{"formula": "Y5Ge3O", "sg": "P63/mcm", "xc": "r2SCAN", "real relative permittivity (n² − k²) at 633 nm": 8.2, "ε_2 at 633 nm": 11}
{"formula": "MnPdCuAu", "sg": "I-4m2", "xc": "r2SCAN", "magnitude of the Mn spin magnetic moment with spin-orbit coupling [μB]": 4.15}
{"formula": "Ta4ZnGeC2", "sg": "P-6m2", "xc": "r2SCAN", "plasma energy ħω_p [eV]": 3.08, "Fermi velocity v_F (rms) [×10⁵ m/s]": 3.61, "ρλ [×10⁻¹⁶ Ω m²]": 20.9, "min. plasma freq. [eV]": 2.84, "ħω_p (max) [eV]": 3.19, "resistivity–mean free path product along the best axis [×10⁻¹⁶ Ω m²]": 20.0}
{"formula": "GaCrCl2F", "sg": "P4/mmm", "xc": "r2SCAN+U", "formation enthalpy [eV atom⁻¹]": -1.48}